First-principles data

transition-state theory on optB88-vdW//r²SCAN+rVV10 run on amorphous SiO2 surface with an OH density of 4.1 nm⁻², reaction [C2H3O2]* + Ru(acac)3 → acac* + [C2H3O2]Ru(acac)2 (Ru(acac)3 = tris(acetylacetonato)ruthenium) at a full inhibitor layer of acetic acid (bound by AcOH + OH* → C2H3O2* + H2O; 3.4 per nm²), less one molecule per cell,, 1.45 nm² cell, gas at 10 Pa (remark: not checked against measurements; crowded by its periodic images; one patch of a glass that a learned potential made; the slab has a lower form; with estimated vibrations) finished: common logarithm of the net per-site reaction rate in s⁻¹ at 150 °C, competition from other reactions ignored = -16.6, common logarithm of the net per-site reaction rate in s⁻¹ at 250 °C, competition from other reactions ignored = -12.3, common logarithm of the net per-site reaction rate in s⁻¹ at 350 °C, competition from other reactions ignored = -11.0